Computed values

Compound; Case; Method; Remark; Position of the vertical -1 → 0 level above the top of the valence band of InAs [eV]; E(q = 0, geometry of q = -1) − E(q = 0, relaxed geometry) [eV]; 1D configuration coordinate offset ΔQ, charge states 0/-1 [amu^½ Å]
dangling orbital on indium coordinated by two As and one O in the vicinity of the interface that Al2O3 forms with the In-terminated (001) surface of InAs; 0.5 Å into the InAs from interface 2, the lower cation-terminated (001) face of InAs against Al2O3; DFT-HSE06; "one site in one model; one charge is only metastable; a charge may be bound only by the small cell; this method failed its lab check on Si and SiC; includes rebonding"; 0.92; 0.39; 6.1